DFT results

AgBaScSe3 in P21/m, monoclinic, Zr_Sc center
functional: r2SCAN+rVV10 with HSE06 band edges
emission linewidth at 300 K for hole capture by the 0 charge state: 0.28 eV